## H interstitial near the interface of SiO2 on the (0001) and (000-1) faces of 4H-SiC, model 3, interface 1, 4H-SiC(0001) (Si face) against a-SiO2, site 5.0 Å into the SiO2, nearest neighbours 1 O for charge +1 and 1 Si for charge -1
DFT-r2SCAN results
remark: one site in one model; a metastable level in HSE06; the same calculation in HSE06 missed its lab check
transition level above valence band of 4H-SiC (+1/0): 2.13 eV
transition level above valence band of 4H-SiC (0/-1): 1.01 eV